{"compound": "LaYO3", "space_group": "P3m1, No. 156", "system": "neutral oxygen vacancy (V_O) (site 3 of 9), 45-atom simulation cell", "method": "r2SCAN meta-GGA", "calculated largest E_g near the Fermi energy [eV]": 3.143, "calculated ε(lowest unoccupied) − ε(highest occupied) [eV]": 0.531}
{"compound": "SnSi2Ge3", "space_group": "P3m1, No. 156", "system": "neutral tin self-interstitial (Sn_i), 24-atom simulation cell", "method": "GGA-PBE", "mean density of states in a window of roughly ±0.4 eV centred on E_F [states/eV per atom]": 0.281}
{"compound": "Mg2ZnAl2Si3N8", "space_group": "Pm, No. 6", "method": "PBE+D3", "calculated E_g [eV]": 2.17}
{"compound": "CrTaC2(10-10) surface", "space_group": "R-3m, No. 166", "system": "slab thickness = 5.3 Å", "method": "GGA-PBE", "remark": "doubtful: it includes the strain energy of another functional's geometry", "surface energy γ [J/m²]": 2.78}
{"compound": "NbWSe4", "space_group": "P-6m2, No. 187", "method": "LAK", "mean density of states in a window of roughly ±0.4 eV centred on E_F [states/eV per atom]": 0.387}
{"compound": "Ta2NbC3", "space_group": "P-3m1, No. 164", "system": "neutral carbon vacancy (V_C) (next to 3 Nb and 3 Ta), 24-atom cell, chemical potentials of the pure elements", "method": "PET-MAD-S 1.6 (machine-learned potential)", "defect formation enthalpy ΔH_f [eV]": 0.52}
{"compound": "In2GaSb3", "space_group": "P3m1, No. 156", "system": "hafnium on the indium site (Hf_In) (site 2 of 2), 1-in-8 replacement", "method": "GGA-PBEsol", "substitution energy [eV]": 1.19}
{"compound": "ordered Ge0.3125Si0.6875", "space_group": "Pm, No. 6", "system": "neutral silicon antisite on the germanium site (Si_Ge) (site 2 of 5), 32-atom cell, Ge-rich growth conditions", "method": "MS2", "remark": "doubtful: it includes the strain energy of another functional's geometry", "defect formation enthalpy ΔH_f [eV]": -0.04}
{"compound": "ordered PdSi0.5Ge0.5(001) surface", "space_group": "P21, No. 4", "system": "slab thickness = 5.4 Å", "method": "r2SCAN meta-GGA", "remark": "doubtful", "work function φ [eV]": 4.50}
{"compound": "Cd3HgSTeSe2", "space_group": "Cm, No. 8", "method": "Stillinger-Weber (force field)", "transverse acoustic velocity v_T in polycrystalline form [km s⁻¹]": 2.057, "θ_D from the mean sound velocity [K]": 223.6}
{"compound": "BaSrTi2O6", "space_group": "Fm-3m, No. 225", "method": "SevenNet-0 (machine-learned potential)", "remark": "doubtful: the cell and its end members may not have kept one structure", "ΔE_mix vs. Pm-3m SrTiO3 and Pm-3m BaTiO3 [meV atom⁻¹]": 7.838}
{"compound": "Ta2W4C3N3", "space_group": "Cm, No. 8", "method": "PET-OMat-S (machine-learned potential)", "V/N [Å³ per atom]": 10.7}
{"compound": "Be2Zn3SeSTe3", "space_group": "Pm, No. 6", "method": "PET-MAD-S 1.6 (machine-learned potential)", "K_0 [GPa]": 56}
{"compound": "WMoTe4", "space_group": "Pmn21", "system": "sheet, 3 layers", "method": "PBE+D3(BJ)", "mean NN distance [Å]": 2.740, "thickness d from the bottommost to the topmost atom [Å]": 17.69, "average layer-to-layer distance [Å]": 6.771}
{"compound": "Sc2TaNbO8", "space_group": "P2, No. 3", "method": "SevenNet-0 (machine-learned potential)", "K_0 [GPa]": 165}
{"compound": "Heusler TiFe2Sn", "space_group": "Fm-3m, No. 225", "method": "WC", "remark": "doubtful", "mean density of states in a window of roughly ±0.2 eV centred on E_F [states/eV per atom]": 0.124}